{"compound": "Tm-doped polar orthorhombic HfO2 (Pca2₁) with Tm on 12.5% of cation sites and charge-compensating vacancies on 3.12% of O sites", "system": "stress-free, one quasi-random Hf28Tm4O62 cell, single domain, axis 1 the long one and 3 along the polarization as counted from fluorite", "method": "DFT-LDA", "remark": "not checked against measurements", "elastic constant C11 [GPa]": 366, "elastic constant C22 [GPa]": 399, "elastic constant C33 [GPa]": 402, "elastic constant C23 [GPa]": 142, "elastic constant C13 [GPa]": 133, "elastic constant C12 [GPa]": 162}